When Ca8ZnAg3 (space group P422, no. 89) is calculated with PET-OMat-S (machine-learned potential), the mean atomic volume is 31.4 Å³ per atom.